Crystal  Space group  System  Method  Remark  Result
layer of (100)-oriented o-Hf0.5Zr0.5O2 with an amorphous SiO2 underlayer  -  Si atom (bonded to 4 O at 1.60 to 1.65 Å; 3.0 Å from the defect's centre; 1.0 Å into the amorphous SiO2 from the interface) at an O vacancy with 2 La in place of Hf and Zr beside it (charge 0; 0.8 Å into the orthorhombic Hf0.5Zr0.5O2 from the interface) in a stack  PBEsol ΔSCF on HSE06 geometries  atoms' shifts narrowly missed their lab check; one small model of the interface; the alloy is an ordered stand-in; includes a wider rearrangement of the stack; atoms move off their sites; the frozen core made Si's shifts 12% too large in test molecules  Si 2p binding energy shift with respect to the same atom without the defect 0.54 eV; ΔEB^initial(Si 2p) vs. the same atom without the defect 0.46 eV; final-state relaxation contribution to the Si 2p BE shift vs. the same atom with no defect 0.08 eV
Zr  P6_3/mmc  C bound to a monovacancy, C coordinated by 6 Zr  RPBE on rescaled r2SCAN geometries  not checked against measurements; a site further from the vacancy may bind it more  interstitial C–vacancy binding energy without zero-point correction (positive = attractive) -0.05 eV; vacancy trap binding energy for the carbon interstitial (attraction positive, r2SCAN ZPVE included) -0.05 eV